At the vdW-DF-cx level, a Na-on-Ca substitution (Na_Ca) (14-fold site) in Ca5As3 in P63/mcm, hexagonal (1 in 20) (remark: doubtful: it includes the strain energy of another functional's geometry) shows a substitution energy of 0.83 eV.
According to GGA-PBEsol, Ca2SnS2O2 in Pbam, orthorhombic has a volume of 17.8 Å³ per atom.
According to GGA-PBEsol, TbZrSb in I4/mmm has a volume of 24.6 Å³ per atom.
According to r²SCAN, an Ag-on-Ta substitution (Ag_Ta) (3-fold site) in epsilon-tantalum nitride in P-62m, hexagonal (5.56% Ag) has a lattice constant a of 5.223 Å, a lattice constant c of 2.901 Å, a mean distance from the doped site to its 3 nearest neighbours of 2.180 Å and a change in volume per atom of 0.573 %.
According to r²SCAN, ordered Hf0.625Ti0.375C in Cm, monoclinic has a lattice constant a of 5.562 Å, a lattice constant b of 3.211 Å and a lattice constant c of 20.93 Å.
According to GGA-PBEsol, a (10-10) thin film of Ti3Pd3Ge2Si (about 11 Å thick (on the ordered crystal's own axes), with Sn for the outermost Ge) has a net moment of 0.13 μB per atom.
According to r²SCAN, a neutral Se vacancy in Ba2Ag2SeTeF2 in P4mm (32-atom cell) has a calculated widest gap near the Fermi level of 1.557 eV and a calculated gap between filled and empty levels of 1.557 eV.
At the PET-MAD-S 1.6 (machine-learned potential) level, a (11-20)-oriented BaLa2Pt surface in R-3m, rhombohedral (4.2 Å film) shows a surface energy of 0.66 J/m².
At the r²SCAN level, Ta7W in Cmmm, orthorhombic shows a volume of 17.8 Å³ per atom.
According to HSE, the (010) surface of BaMnF4 in Cmc21 (7.5 Å film) (remark: not the ground state) has a net moment of 0.83 μB per atom.
At the PBE0 level, a neutral vacant Ag site (Va_Ag) in silver tantalate in R-3c, rhombohedral (40-atom cell) (remark: doubtful: the k-mesh, or the interpolation on it, may be too coarse) shows a calculated widest gap near the Fermi level of 3.381 eV.
According to r²SCAN, Mn substituting for Ag (site 2 of 2) in Ag3PSe4 in Pmn21 (1 in 12) has a net spin moment of the cell of 4 μB and a largest spin moment on one atom of 4.124 μB.